First-principles data

Formula; Space group; Case; Functional; Remark; Result
monoclinic ordered GeS0.125Se0.625Te0.25; Pm; P at the Te position (site 2 of 2), 1 in every 4 substituted; rVV10; -; substitutional energy 0.90 eV
TiCo4Au; F-43m; -; GGA-PBEsol; -; "electronic density of states near the Fermi level (within about 0.4 eV) 1.274 states/eV per atom; spin polarization near the Fermi level -59.48 %; largest on-site spin moment 1.329 μB"
monoclinic ordered Sn0.5Si0.5Pb2; Cm; -; GGA-PBEsol; -; enthalpy of formation 0.30 eV per atom
TaW3S2Se6; P3m1; Bi substituting for S (site 2 of 2), 1 in 6; r2SCAN meta-GGA; -; electronic density of states near the Fermi level (within about 0.4 eV) 0.315 states/eV per atom
hexagonal Mn3Fe3Ge2 (manganese iron germanide); P-6m2; As at the Ge position (site 1 of 2), 1 in every 6 substituted; GGA-PBEsol; doubtful; net μ_spin per cell 29.7 μB
tetragonal La2YNi2B2N3; I4/mmm; -; r2SCAN meta-GGA; -; electronic density of states near the Fermi level (within about 0.4 eV) 0.393 states/eV per atom
monoclinic Nb-Ni-Pt compound Nb2NiPt; C2/m; -; r2SCAN meta-GGA; -; "average distance between Pt and its 12 nearest neighbours 2.783 Å; average distance between Ni and its 12 nearest neighbours 2.773 Å"
Nb-Ni compound NbNi3; -; thin (0001)-oriented layer, slab thickness of about 13 Å; vdW-DF; -; electronic density of states near the Fermi level (within about 0.2 eV) 0.510 states/eV per atom
trigonal Au-Ag-Cu-Sn compound Au4AgCu2Sn5; P3m1; neutral Sn-site vacancy (site 4 of 5), 36 atoms per supercell, pure elements as reference; HSE06 hybrid DFT; doubtful: it includes the strain energy of another functional's geometry; defect formation enthalpy ΔH_f 0.92 eV
orthorhombic NiHfAs2 (nickel hafnium arsenide); Pnma; (0 0 1) surface, slab thickness = 19.4 Å; DFT-LDA; doubtful: it includes the strain energy of another functional's geometry; specific surface energy 1.61 J/m²
tetragonal Zr-Fe-Cu compound Zr4FeCu3; P4/mmm; (1 1 0) surface, slab thickness = 9.0 Å; GGA-PBEsol; -; specific surface energy 1.74 J/m²
monoclinic LAO; C2/c; (0 0 1) surface, slab thickness = 11.3 Å; GGA-PBEsol; -; specific surface energy 0.71 J/m²
hexagonal Mg-Ni compound Mg5Ni; P-62m; Ca at the Mg position (next to 10 Mg and 2 Ni), 1 in every 30 substituted; DFT-LDA; doubtful: it includes the strain energy of another functional's geometry; substitutional energy 0.46 eV
RhCo2Pt; -; (100) film, about 7 Å thick; HSE06 hybrid DFT; -; E_vac − E_F 4.55 eV
monoclinic Ag2HgGeTe2S2; C2; -; PET-OMAD-S (machine-learned potential); -; enthalpy of formation -0.12 eV per atom
Au2ZnAl2; Pmmn; (010) surface, 8.7 Å film; r2SCAN meta-GGA; -; electronic density of states near the Fermi level (within about 0.2 eV) 0.332 states/eV per atom